Simulation summary

tin germanide SnGe11 [R3], neutral Ge vacancy (site 4 of 7), 48-atom host supercell, Sn-rich regime
functional: PET-MAD-S 1.6 (machine-learned potential)
formation energy: 2.40 eV

SrTiSn3 [P63/mmc], (11-20) surface, 3.5 Å film
functional: HISS
theoretical E_gap: 0.00 eV

TaPt2S2Se4 [Cm], 2D form, 2-layer
functional: r²SCAN+D3(BJ)
density of states N(E) averaged over approximately E_F ± 0.2 eV: 0.429 states/eV per atom

intermetallic CaAu4Cd2(100) slab [I4/mmm], d_slab = 10.6 Å
functional: r²SCAN+SOC
remark: doubtful
density of states N(E) averaged over approximately E_F ± 0.2 eV: 0.373 states/eV per atom

intermetallic BaMgAuAg(11-20) slab [R3m], d_slab = 4.7 Å
functional: DFT (PBEsol)
electron work function: 3.24 eV

intermetallic CaIn2Ir4Sn4(001) slab [I-42m], d_slab = 4.8 Å
functional: optB88-vdW
density of states N(E) averaged over approximately E_F ± 0.2 eV: 0.995 states/eV per atom

ordered Sn0.25Ge0.6875Si0.0625 [P3m1], neutral antisite Ge on the Sn sublattice (site 1 of 4), 48-atom simulation cell
functional: HSE03
density of states N(E) averaged over approximately E_F ± 0.4 eV: 0.104 states/eV per atom

platinum bismuth antimonide PtBiSb [P213], neutral antisite Sb on the Bi sublattice, 24-atom simulation cell
functional: DFT-LDA
density of states N(E) averaged over approximately E_F ± 0.4 eV: 0.259 states/eV per atom

strontium gold zinc silicide SrAuZnSi2 [I-4m2], (100) surface, d_slab = 8.5 Å
functional: r²SCAN+SOC
density of states N(E) averaged over approximately E_F ± 0.2 eV: 0.337 states/eV per atom

ordered Ti2Ga0.5Al0.5N [P-6m2], neutral Ti vacancy (site 2 of 2), relative to the pure elements, supercell of 32 atoms
functional: MS1
remark: doubtful: it includes the strain energy of another functional's geometry
formation energy: 3.29 eV

intermetallic Sc4ZrNi5 [P4/mmm]
functional: r2SCAN meta-GGA
mean atomic volume: 15.8 A^3/atom

PbSnSSe(10-10) slab [R-3m], d_slab = 4.8 Å
functional: DFT (PBEsol)
remark: doubtful: a label or description may not fit the structure that was computed
E_vac − E_CBM: 4.17 eV

VNi5, (110) film, about 9 Å thick ({311} on the underlying cubic axes), with Cu for the outermost Ni
functional: HSE06 hybrid DFT
density of states N(E) averaged over approximately E_F ± 0.2 eV: 0.433 states/eV per atom

intermetallic Sc4Rh2AuCu [R-3m]
functional: r2SCAN meta-GGA
ΔH_f: -0.80 eV atom⁻¹

ordered Ta0.5Nb0.5Mo2P3 [P-6m2], neutral antisite Mo on the Ta sublattice, 48-atom simulation cell
functional: SOGGA
density of states N(E) averaged over approximately E_F ± 0.4 eV: 0.437 states/eV per atom

intermetallic HfZn3Ga3 [R-3m], Ga-site Pb, 1 in every 12 substituted
functional: HSE06 hybrid DFT
density of states N(E) averaged over approximately E_F ± 0.4 eV: 0.203 states/eV per atom

intermetallic Sr4ZnIn(110) slab [P4/mmm], d_slab = 8.4 Å
functional: DFT (PBEsol)
surface energy γ: 0.50 J/m2

SrTa3O6 [R3m], W substituting for Ta, 1 in 15
functional: HSE12
remark: doubtful: the cell isn't fully relaxed
density of states N(E) averaged over approximately E_F ± 0.4 eV: 0.206 states/eV per atom

silver copper bismuth fluoride AgCu2BiF8 [I422], neutral F vacancy, relative to the pure elements, supercell of 24 atoms
functional: DFT (PBEsol)
formation energy: 3.02 eV

intermetallic RhCoNi4Al6 [Pmm2], neutral Ni vacancy (site 4 of 4), 24-atom simulation cell
functional: r2SCAN meta-GGA
remark: doubtful
net magnetic moment of the simulation cell (spin only): 2.245 μB

Hf3PtS4Se4 [Cm]
functional: evGW0@r²SCAN
theoretical largest spacing between adjacent energy levels near the Fermi level: 1.396 eV
theoretical electronic gap between occupied and empty levels: 1.396 eV

intermetallic YCoAl5 [P4/mmm]
functional: rVV10
remark: doubtful: it includes the strain energy of another functional's geometry
ΔH_f: -0.46 eV atom⁻¹

ZrTi2Sn2Se10 [C2/m]
functional: rev-vdW-DF2
ΔH_f: -0.83 eV atom⁻¹

intermetallic Ti6ZnBi [P-6m2]
functional: HSE06 hybrid DFT
density of states N(E) averaged over approximately E_F ± 0.4 eV: 0.691 states/eV per atom